Simulation summary

| Formula | Functional | Remark | Result |
|---|---|---|---|
| splitting of CH2OH* into co-products CH2* and OH* on the (0001) face of ruthenium | harmonic transition-state theory on RPBE//rev-vdW-DF2 | - | log10 of the forward rate constant in s⁻¹ (200 °C) 8.4; log10 of the forward rate constant in s⁻¹ (300 °C) 9.3; log10 of the forward rate constant in s⁻¹ (400 °C) 10.0; log10 of the backward rate constant in s⁻¹ (300 °C, per site at unit coverages) 1.4 |
| the reaction MoO(C2H5)Cl2* → MoO(C2H4)Cl2* + H* on Mo(110) | harmonic transition-state theory on rev-vdW-DF2 | this method missed its lab check on barriers | log10 of the forward rate constant in s⁻¹ (200 °C) 8.9; log10 of the forward rate constant in s⁻¹ (300 °C) 9.6; log10 of the forward rate constant in s⁻¹ (400 °C) 10.1; log10 of the backward rate constant in s⁻¹ (300 °C, per site at unit coverages) 3.2 |
| elementary step CO2* + * → CO* + O* on Rh(211) | harmonic transition-state theory on RPBE//rev-vdW-DF2 | the reactant is unbound in this method, so this means little | log10 of the forward rate constant in s⁻¹ (200 °C) 7.3; log10 of the forward rate constant in s⁻¹ (300 °C) 8.3; log10 of the forward rate constant in s⁻¹ (400 °C) 9.1 |
| Al(CH3)I2* dissociation into AlI2* and CH3* on the Al-terminated θ-CuAl2(001) surface | harmonic transition-state theory on RPBE//rev-vdW-DF2 | - | log10 of the forward rate constant in s⁻¹ (200 °C) 2.9; log10 of the forward rate constant in s⁻¹ (300 °C) 4.6; log10 of the forward rate constant in s⁻¹ (400 °C) 5.7; log10 of the backward rate constant in s⁻¹ (300 °C, per site at unit coverages) 5.5; log10 of the reaction probability per collision from the gas (300 °C) -3.6 |
| the reaction N(CH3)3* + O* → CH3N(CH2)CH3* + OH* on W(110) | harmonic transition-state theory on rev-vdW-DF2 | this method missed its lab check on barriers | log10 of the forward rate constant in s⁻¹ (200 °C, per site at unit coverages) -1.2; log10 of the forward rate constant in s⁻¹ (300 °C, per site at unit coverages) 1.2; log10 of the forward rate constant in s⁻¹ (400 °C, per site at unit coverages) 2.8; log10 of the backward rate constant in s⁻¹ (300 °C, per site at unit coverages) 4.8 |
| the reaction CH3CNCH3* → CH3NCCH2* + H* on Si-terminated IrSi(011) (axes b < a < c) | harmonic transition-state theory on optB88-vdW//rev-vdW-DF2 | the same calculation in rev-vdW-DF2 missed its lab check on barriers | log10 of the forward rate constant in s⁻¹ (200 °C) 0.4; log10 of the forward rate constant in s⁻¹ (300 °C) 2.5; log10 of the forward rate constant in s⁻¹ (400 °C) 4.0; log10 of the backward rate constant in s⁻¹ (300 °C, per site at unit coverages) 6.5 |
| MoOCl4* decomposition to MoOCl3* + Cl* over Mo/N-terminated β-Mo2N(001) | harmonic transition-state theory on r2SCAN+rVV10//rev-vdW-DF2 | the same calculation in rev-vdW-DF2 missed its lab check on barriers; it probably has a faster way to split | log10 of the forward rate constant in s⁻¹ (200 °C) 11.6; log10 of the forward rate constant in s⁻¹ (300 °C) 11.8; log10 of the forward rate constant in s⁻¹ (400 °C) 12.0; log10 of the backward rate constant in s⁻¹ (300 °C, per site at unit coverages) 2.8; log10 of the reaction probability per collision from the gas (300 °C) 0.0 |
| elementary step CH3NC(CH3)NCH2* → CH3NC(CH3)NCH* + H* on the Ru/Si-terminated (110) surface of RuSi in the CsCl structure type | harmonic transition-state theory on r2SCAN+rVV10//rev-vdW-DF2 | the same calculation in rev-vdW-DF2 missed its lab check on barriers | log10 of the forward rate constant in s⁻¹ (200 °C) 7.1; log10 of the forward rate constant in s⁻¹ (300 °C) 8.2; log10 of the forward rate constant in s⁻¹ (400 °C) 8.9; log10 of the backward rate constant in s⁻¹ (300 °C, per site at unit coverages) 9.8; log10 of the reaction probability per collision from the gas (300 °C) 0.0 |